First-principles data

We ran rSCAN on S2SeTi3 (P-6m2, hexagonal) (under uniaxial strain of +0.5% in the [0001] direction) (remark: doubtful) and found that its density of states within about 0.2 eV of the Fermi energy is 0.185 states/eV per atom.
When LiSbS3 (R3c) is calculated with PBE, the volume is 20.7 A^3/atom.
We ran PBEsol on HfN2Nb (P4/mmm, tetragonal) and found that its volume is 11.0 A^3/atom.
When cubic F6Rb2Si is calculated with r²SCAN, the low-frequency dielectric constant is 4.7.
We ran rSCAN on cubic O3SrTi (Pm-3m, cubic) (remark: doubtful) and found that its orientationally averaged effective hole mass (harmonic average) is 1.173 m_e.
We ran PBEsol on Cl2Cu4O (I4/mmm, tetragonal) (P = 6 GPa) and found that its calculated energy band gap is 0.00 eV.
We ran PBE on antiperovskite InLa3N and found that its compression modulus is 66 GPa.
When C5Si4Zr (R3m, rhombohedral) is calculated with PET-OMAD-S+D3(BJ) (machine-learned potential) (remark: without LO-TO splitting), the highest optical phonon frequency at Γ is 893 cm-1.
We ran optB88-vdW on GeSeSnTe (Pmn21, orthorhombic) (under uniaxial strain of +1% in the [001] direction) and found that its E_strained − E_unstrained is 0.156 meV/atom and its applied uniaxial stress (σ > 0 for tension) is 0.154 GPa.
When a freestanding sheet of C (+1% in-plane uniaxial strain perpendicular to the shortest lattice vector) is calculated with GFN1-xTB (tight binding) (remark: without LO-TO splitting), the highest optical phonon frequency at Γ is 1485 cm-1.
We ran HSE06@PBE on SnSi3O8 (Immm) (-1% biaxial strain in the (001) plane) and found that its calculated direct gap Eg,dir is 5.505 eV.
When Cu5Ni4Pt (P4/mmm, tetragonal) is calculated with rev-vdW-DF2, the volume is 11.7 A^3/atom.
We ran PBEsol on Ge3Ni2Pd2Si (Pm, monoclinic) and found that its minimum distance from Pd to its nearest neighbors is 2.446 angstrom and its largest Pd–ligand distance in the first coordination shell is 2.949 angstrom.
When ordered AlP0.8As0.2 (I-4, tetragonal) is calculated with r²SCAN, the compression modulus is 88 GPa.
We ran optB88-vdW on a freestanding sheet of SbScSeTe2 and found that its lowest ω_opt(Γ) (< 0 if imaginary) is 46.66 cm-1.
We ran LAK on a sheet of SnBiSbTe4 (remark: doubtful) and found that its E_vac − E_VBM is 4.98 eV.
When CrTa (Cmmm, orthorhombic) is calculated with PBE, the compression modulus is 209 GPa.
We ran HSE06 on N2RuZr (P4/mmm, tetragonal) and found that its net magnetic moment μ is 0.07 μB per atom.
Measurements on ILi (rock salt, Fm-3m) find a band gap of 6.1 eV (mostly low-temperature values). When ILi (I4/mmm, tetragonal) is calculated with HSE06@PBE, the calculated direct gap Eg,dir is 5.196 eV.
When Co8NbTi3 (P-4m2, tetragonal) (under uniaxial strain of +2% in the [110] direction) is calculated with PET-OMat-S (machine-learned potential), the volume is 12.4 A^3/atom.
We ran r²SCAN on GeP4SiZn2 (Pc, monoclinic) ((010) in-plane biaxial strain of +2.4%) and found that its volume is 20.1 A^3/atom.
We ran PBE on CuMn6Pt5 (Pmmm, orthorhombic) and found that its volumetric mass density is 12.77 g cm⁻³, its average nearest-neighbour interatomic distance is 2.684 angstrom, its unit-cell parameter a is 2.915 angstrom, its unit-cell edge length b is 6.954 angstrom, its unit-cell edge length c is 8.776 angstrom and its average nearest-neighbor distance at the 12-coordinate Cu site is 2.744 angstrom.
When BaCa2F6 (P-3m1) (P3m1 order with 33% unlike pairs) is calculated with PBE (remark: doubtful: it includes the strain energy of another functional's geometry), the relative energy vs. the P-3m1 ordering with 33% heteroatomic pairs is 0.359 meV/atom.
We ran LDA (VWN) on ordered PbS0.5Se0.5 (Amm2, orthorhombic) and found that its orientationally averaged effective hole mass (harmonic average) is 0.212 m_e.
We ran PBEsol on BaZrPb2O7 (Imma) and found that its orientationally averaged effective hole mass (harmonic average) is 0.988 m_e.
As measured, CdS (wurtzite, P63mc) has a Debye temperature of 215 K (calorimetric, low-temperature limit). We ran MACE-MPA-0 (machine-learned potential) on zinc-blende CdS (F-43m) and found that its Debye temperature ΘD from the average sound velocity is 199.2 K.
We ran PBE on half-Heusler CuMgSb (+1.5% biaxial strain in (001), no Poisson relaxation) and found that its density of states within about 0.2 eV of the Fermi energy is 0.160 states/eV per atom, its avg. Fermi velocity vF is 6.508 10⁵ m/s, its E_strained − E_unstrained is 3.709 meV/atom and its average in-plane stress (tensile positive) is 2.091 GPa.
We ran LDA on Fe2O4Si (I-42m, tetragonal) (lattice parameters set to Cu2SiO4 values) and found that its average nearest-neighbour interatomic distance is 1.714 angstrom and its average nearest-neighbor distance at the 4-coordinate Fe site is 1.924 angstrom.
We ran LDA on GeSi3Sn2 (Imm2, orthorhombic) ((001) in-plane biaxial strain of -1%) and found that its E_strained − E_unstrained is 1.915 meV/atom and its average in-plane stress (tensile positive) is -1.303 GPa.
We ran r2SCAN+rVV10 on LiSc2Ga2 (P4/mbm) (+2.4% biaxial strain in the (100) plane, other dimensions held) (remark: doubtful: the k-mesh, or the interpolation on it, may be too coarse) and found that its density of states within about 0.2 eV of the Fermi energy is 0.709 states/eV per atom.
When I2MgO2Sn (Pmm2, orthorhombic) (lattice parameters set to MgGeO2I2 values) is calculated with LDA, the density of states within about 0.2 eV of the Fermi energy is 0.266 states/eV per atom.
In experiments on GeRu (cubic, P213) at ambient pressure, a = 4.85 Å. When B20 GeRu (P213, cubic) (P = 6 GPa) is calculated with r²SCAN, the unit-cell parameter a is 4.809 angstrom, the volumetric mass density is 10.37 g cm⁻³, the average nearest-neighbour interatomic distance is 2.439 angstrom, the minimum distance from Ge to its nearest neighbors is 2.439 angstrom, the largest Ge–ligand distance in the first coordination shell is 2.464 angstrom and the (V − V0)/V0 is -2.913 %.